Crystal	System	Theory	Remark	Shortest O–Cu interatomic distance [Å]	Bader charge on the oxygen solute [e]	Atomic volume of the O solute (Voronoi) [Å3]
interstitial O at the asymmetric 52.2° grain boundary (3 -4 0)/(2 -11 10) (Σ75) in fcc Cu	site ranked 1 of 96 from the most stable by a learned potential, 1.04 solute atoms per nm²	r²SCAN	may depend on the cell's size	1.98	-1.10	9.8